Computed values

Crystal; Symmetry; experiment; Functional; Magnetic moment [μ_B/atom]
Fe8N; I4/mmm; saturation moment per atom = 2.13 μB (α′, body-centred tetragonal); r2SCAN; 2.3
L10 TiGa; -; -; r2SCAN+rVV10; 0.0
Y5AuTe4; I4/m; -; r2SCAN+rVV10; 0.0
Zr₂Pd; I4/mcm, No. 140; -; r2SCAN; 0.0